1. gas-phase dissociative ionization e⁻ + AlCl(SMe) → AlCl⁺ + SMe + 2 e⁻: r²SCAN-D4//ωB97X-D3(BJ) (remark: not checked against measurements) thermochemical threshold energy at 0 K 11.01 eV
2. gaseous ZnCl(hmds)⁺, doublet, cation of: (bis(trimethylsilyl)amido)chlorozinc: ωB97X-D3(BJ) Hirshfeld charge on the Zn atom 0.63 e, Hirshfeld charge on the Cl atom -0.22 e, Hirshfeld charge on the bis(trimethylsilyl)amido ligand 0.60 e, Hirshfeld spin population on the Zn atom 0.04, Hirshfeld spin population on the Cl atom 0.00, Hirshfeld spin population on the bis(trimethylsilyl)amido ligand 0.95
3. gaseous SnMe(OMe), name: methoxo(methyl)tin: ωB97X-D3(BJ) Hirshfeld charge on the Sn atom 0.43 e, Hirshfeld charge on the methyl ligand -0.16 e, Hirshfeld charge on the methoxo ligand -0.27 e
4. monoclinic hafnium oxide, substitutional carbon on the oxygen site, O site with 4 Hf ligands, mean bond length 2.20 Å, net spin moment 1 μB when the charge is +1 and 0 μB when it is 0, metastable geometry at charge +1: HSE06 (remark: one charge is never the lowest (negative U)) mass-weighted displacement ΔQ between the charge states (+1/0) 2.94 amu^½ Å, largest displacement of an atom between the charge states (+1/0) 0.18 Å
5. clean α-MoO3(010), ligand transfer O* + COCl2 → O-COCl* + Cl*, which hands Cl to a top Mo atom (originally bonded to 6 O), 1.29 nm² supercell: ωB97M-V//r²SCAN+rVV10 (remark: not checked against measurements; the slab may be too thin) adsorption energy before reaction (negative if bound) -0.36 eV, reaction energy (from the separated reactants to the product) 0.50 eV
6. elementary step *IrF6 + *SiH3 → *IrF5 + *SiH3F on the Si-terminated (011) surface of IrSi (b < a < c setting): RPBE//rev-vdW-DF2 (remark: this method puts whole depositions too far uphill) reaction energy (each species adsorbed separately) -0.78 eV
7. reaction SnH2(NH2)2(g) + e⁻ → SnH(NH2)2(g) + H⁻(g): ωB97M-V//ωB97X-D3(BJ) (remark: not checked against measurements) thermochemical threshold energy at 0 K 2.28 eV
8. free-standing (111) slab of polar orthorhombic (Pca21) Hf0.5Zr0.5O2 with 3 cation layers, P ∥ c, alt. Hf/Zr planes, O swapped for 2 F on both sides, 4× per side per 45 Å²: r²SCAN+rVV10 (remark: the same calculation in HSE06 missed its lab check; it may have no barrier to the lower form; only metastable; the k-mesh can miss a band edge) ionisation energy (from the bulk band edge, polarization's positive face) 9.17 eV, ionisation energy (from the bulk band edge, polarization's negative face) 9.00 eV
9. ZnF2(110), ligand transfer F* + Hhfac → hfac* + HF, which hands hfac to a top Zn atom (originally bonded to 5 F), 1.65 nm² cell: rev-vdW-DF2//r²SCAN+rVV10 (remark: not checked against measurements; the product has a lower form) reaction energy (from the separated reactants to the separated products) 0.11 eV
10. hydroxylated m-ZrO2(-111) with 4.5 × 10¹⁴ bridging OH/cm², reaction C3H9Si* + H2O → C3H10OSi + H* at a full inhibitor layer of (dimethylamino)trimethylsilane (bound by SiMe3(NMe2) + H* → SiC3H9* + C2H7N; 3.0 per nm²), surface cell area 1.33 nm²: r²SCAN+rVV10 (remark: this method missed its lab check on layers' densities and losses) reaction energy (from the separated reactants to the adsorbed products) -0.31 eV, reaction energy (from the separated reactants to the separated products) 0.67 eV, desorption energy of the gaseous product 0.98 eV
11. interfacial Zn at coincident Mo(001)/TiN(001), areal solute density 1/0.79 nm⁻², commensurate 8:9 surface cells, θ = 45°, ε(TiN) = -0.7%, -0.7%: RPBE (remark: the same calculation in r2SCAN missed its lab check; an idealized interface, with no sites tried inside the TiN) Rice-Wang change in the work of separation per solute atom (negative if embrittling) (solute on the Mo fracture surface) -0.07 eV
12. hydrogenated amorphous silicon carbonitride (SiCN:H) with 39% H (modelled as Si36N22C28H54), one triplet O2 molecule, at one cell's lowest site, centred 2.69 Å from the nearest atom of the undisturbed glass, closest contact O to H 2.53 Å: r²SCAN+rVV10 (remark: not checked against measurements; the glass is a bond-switching model; the search can miss sites where the gas takes an electron or reacts) solution energy (from the free gas, negative if bound) -0.28 eV, zero-point correction to the solution energy 0.02 eV
13. amorphous In-Ga-Zn-O (In:Ga:Zn = 1:2:1), O atom (bonded to 2 Ga and 1 Zn; 3.12 Å from the defect) at an O vacancy (charge +2; the missing O was bonded to 3 Ga; nearest metals Ga at 2.0 Å, Ga at 2.1 Å, Ga at 2.2 Å, Zn at 2.7 Å and Zn at 3.1 Å): r2SCAN (remark: such values missed their lab check; a learned potential made the glass) quadrupole coupling C_Q of ¹⁷O 5.35 MHz, field-gradient asymmetry η 0.40
14. amorphous In-Ga-Zn-O (In:Ga:Zn = 3:2:1), O atom (bonded to 2 In, 1 Ga and 1 Zn; 3.63 Å from the defect) at interstitial H (charge -1; as H on metal; nearest metals Ga at 1.8 Å, In at 2.0 Å, Zn at 2.4 Å, In at 2.5 Å and Ga at 2.8 Å): HSE06 on r²SCAN geometries (remark: such values missed their lab check; a learned potential made the glass; usually not the lowest form at this charge; includes a lasting rearrangement of the glass; the sign means little, as η is near 1) quadrupole coupling C_Q of ¹⁷O -1.82 MHz
15. ion-pair production in the gas phase (e + SnF2Br → SnFBr⁺ + F⁻ + e): r²SCAN-D4//ωB97X-D3(BJ) (remark: not checked against measurements) thermochemical threshold energy at 0 K 9.71 eV
16. bare Cu(111) surface, tetrakis(dimethylamido)hafnium adsorbed on a full inhibitor layer of CF3COOH (bound by CF3COOH → C2O2F3* + ½ H2; 6.1 per nm²), surface cell area 1.48 nm²: r²SCAN+rVV10 (remark: not checked against measurements; the adsorbed precursor is ionized, so this holds only at about one per cell) molecular adsorption energy (negative if bound) -1.01 eV
17. gas-phase dissociative ionization e⁻ + TaEtCl3 → TaEtCl2 + Cl⁺ + 2 e⁻: ωB97M-V//ωB97X-D3(BJ) (remark: not checked against measurements; a ground state's spin is unsure) thermochemical threshold energy at 0 K 17.68 eV
18. Zn-substituted polar orthorhombic Hf0.5Zr0.5O2 with Zn on 3.12% of cation sites and 1.56% of the O sites vacant to compensate it, ε_biax = +2%, (001) film, one Zr16Hf15ZnO63 SQS, monodomain, axes: 1 long, 3 along P (P = 0 in fluorite): PBEsol (remark: not checked against measurements) elastic constant C44 74 GPa, elastic constant C55 63 GPa, elastic constant C66 93 GPa
19. CF2 adsorbate on a clean RuAl(110) substrate, 1.00 intact molecules per nm²: r²SCAN+rVV10 (remark: this method missed its lab check; at best metastable, as a reacted form is lower in r2SCAN+rVV10) adsorption energy (negative if bound) -3.11 eV
20. the gas-phase dissociative ionization e⁻ + ZrCl4(OH2) → ZrCl3(OH2) + Cl⁺ + 2 e⁻: r²SCAN-D4//ωB97X-D3(BJ) (remark: not checked against measurements) thermochemical threshold energy at 0 K 17.84 eV
21. gaseous Ga(NH3), name: amminegallium: ωB97X-D3(BJ) Ga-N distance 2.450 Å
22. V_O defect in the interface region of a-HfO2 on a-InGa3Zn2O8, 2.0 Å into the amorphous HfO2 from interface 2, total charge +1, reaction: H in the O vacancy → the vacancy + H on a nearby anion: r2SCAN (remark: one path at one site in one model; may include a change elsewhere in the stack; the products have a lower arrangement; only H's modes are counted; not checked against measurements) zero-point correction to the forward barrier (with hydrogen) -0.066 eV, zero-point correction to the forward barrier (with deuterium) -0.047 eV, zero-point correction to the reverse barrier (with hydrogen) -0.173 eV, zero-point correction to the reverse barrier (with deuterium) -0.122 eV, zero-point correction to the reaction energy (with hydrogen) 0.107 eV, zero-point correction to the reaction energy (with deuterium) 0.075 eV
23. amorphous In-Ga-Zn-O (In:Ga:Zn = 4:2:3), O atom (bonded to 3 In and 1 Zn; 3.45 Å from the defect) at an O vacancy (charge +2; the missing O was bonded to 3 In and 1 Ga; nearest metals In at 2.0 Å, In at 2.4 Å, In at 2.7 Å, Ga at 2.9 Å and In at 3.2 Å): LAK on r²SCAN geometries (remark: such values missed their lab check; a learned potential made the glass) quadrupole coupling C_Q of ¹⁷O -2.12 MHz
24. cuprite cuprous oxide, interstitial lithium atom: HSE06 (remark: a lower state may be missing; the carriers may be the host's own; a further charge may be stable; this method missed its lab check) highest stable charge 1 e, lowest stable charge 0.00 e